HSE06 hybrid DFT run on BiAs3Se6 in P21/m, Sb substituting for Se (site 2 of 6), 1 in 24 (remark: doubtful: it includes the strain energy of another functional's geometry) finished: energy of substitution = 1.26 eV
r2SCAN meta-GGA run on CoNi3Al4 in C2/m, Pt substituting for Co, 1 in 4 (remark: doubtful) finished: energy of substitution = -0.84 eV
MS-PBEl run on blue gold (AuIn2), W replacing Au, 1 out of 8 (remark: doubtful: it includes the strain energy of another functional's geometry) finished: energy of substitution = 3.48 eV
r2SCAN meta-GGA run on Ti3AuC in Pm-3m, Hf replacing Ti, 1 out of 21 finished: energy of substitution = 0.21 eV
DFT (PBEsol) run on TiRu2NiAl2 in P4mm, Mo replacing Ti, 1 out of 4 finished: energy of substitution = 1.87 eV
HSE06 hybrid DFT run on Nb5Si3 in Fmmm, Bi replacing Nb (4-fold site), 1 out of 20 (remark: doubtful: it includes the strain energy of another functional's geometry) finished: energy of substitution = 6.23 eV
HSE06 hybrid DFT run on Mg2Ge in P31m, Li replacing Mg (4-fold site), 1 out of 18 finished: energy of substitution = -0.19 eV
r2SCAN meta-GGA run on AgCu3Zn4 in P4/mmm, Ga replacing Cu (site 3 of 3), 1 out of 12 finished: energy of substitution = 0.39 eV
r2SCAN meta-GGA run on γ′-TaCo3, Zr replacing Co, 1 out of 24 finished: energy of substitution = 1.64 eV
DFT (PBEsol) run on ZrTiPt2Si2 in Pmc21, Zn replacing Pt (next to 2 Pt, 4 Si, 4 Ti and 2 Zr), 1 out of 8 finished: energy of substitution = 2.01 eV
OFR2 run on Hf2NbPd9 in P4/mmm, Mo substituting for Hf, 1 in 4 (remark: doubtful: it includes the strain energy of another functional's geometry) finished: energy of substitution = 3.39 eV
r²SCAN+SOC run on NbAu2 in P6/mmm, Sn substituting for Nb, 1 in 9 (remark: doubtful: it includes the strain energy of another functional's geometry) finished: energy of substitution = 1.55 eV
r2SCAN meta-GGA run on HfW2 in P63/mmc, Mn replacing W (6-fold site), 1 out of 24 finished: energy of substitution = 0.41 eV
SCAN run on Hf3Mn2Ag in P4/mmm, Au replacing Ag, 1 out of 4 (remark: doubtful: it includes the strain energy of another functional's geometry) finished: energy of substitution = -1.30 eV
r2SCAN meta-GGA run on MgTiFe4 in F-43m, Zn replacing Mg, 1 out of 4 (remark: doubtful) finished: energy of substitution = -0.09 eV
PET-OMat-S (machine-learned potential) run on ordered In0.8Al0.2Sb in I-4, Cd replacing Al, 1 out of 4 finished: energy of substitution = 0.41 eV
r2SCAN meta-GGA run on YBO2Se in Cmc21, S substituting for O (next to 2 B), 1 in 12 finished: energy of substitution = 4.11 eV
r²SCAN+rVV10 run on 6H-SiC in P63mc, Fe replacing Si (site 3 of 3), 1 out of 24 finished: energy of substitution = 3.88 eV
r2SCAN meta-GGA run on Au2CuIn2Sn in P-4m2, Pb replacing In (4-fold site), 1 out of 8 finished: energy of substitution = 0.56 eV
DFT (PBEsol) run on PuPt2Si2 in Cmme, Al replacing Si (4-fold site), 1 out of 12 (remark: not the ground state) finished: energy of substitution = -0.03 eV
r2SCAN meta-GGA run on ZrP in R3m, Sb replacing P (site 2 of 2), 1 out of 14 finished: energy of substitution = 2.76 eV
BEEF-vdW run on VAu3 in I4/mmm, Ni replacing Au (site 1 of 2), 1 out of 24 (remark: doubtful: it includes the strain energy of another functional's geometry) finished: energy of substitution = 0.29 eV
rVV10 run on Cu3Au-type Pt3Sn, Y replacing Sn, 1 out of 8 (remark: doubtful: it includes the strain energy of another functional's geometry) finished: energy of substitution = -2.64 eV
r2SCAN meta-GGA run on Y2NbIr3 in P63/mmc, Sc replacing Nb, 1 out of 6 finished: energy of substitution = -0.45 eV